Computed values

1. BaSrMn2O6 (P63/mmc), (10-11) surface: r2SCAN+U γ_surf 1.18 J/m^2